Formula & Symmetry & Functional & Result \\
\hline
monoclinic FeSeI & Cc, #9 & r²SCAN & volume 32.5 Å³ per atom \\
orthorhombic CoBrCl & I2$_{1}$2$_{1}$2$_{1}$, #24 & r2SCAN+U+rVV10 & largest altermagnetic splitting 0.34 eV; mean altermagnetic splitting 0.067 eV; lead of the best altermagnetic order over the best other 5.5 meV per magnetic atom \\
rubidium potassium gold silicide RbK₂AuSi₄ & P4̄m2, tetragonal & r2SCAN+rVV10 & shear modulus 11.9 GPa; Young's modulus 30.5 GPa \\
orthorhombic CoPd$_{3}$ & Pnma, #62 & r²SCAN & density 11.01 g/cm³; energy above competing phases 39 meV/atom; cohesive energy 4.24 eV/atom; states at Fermi level 0.61 per eV per atom \\
trigonal KAc$_{5}$Bi$_{4}$S$_{2}$ & P-3m1, #164 & optB86b-vdW & magnetic moment 0.00 μB per atom \\
hexagonal NbB$_{3}$ & P6$_{3}$/mmc, #194 & r²SCAN & density 5.25 g/cm³; cohesive energy 6.69 eV/atom; states at Fermi level 0.392 per eV per atom \\
NaUO2Cl2 & Amm2 & r²SCAN & largest atomic moment 0.90 μB; magnetisation 0.00 T; lead of parallel spins over the best other order -16 meV per magnetic atom \\
cubic RbYMgF$_{6}$ & F-43m, #216 & r²SCAN & calculated band gap 8.03 eV \\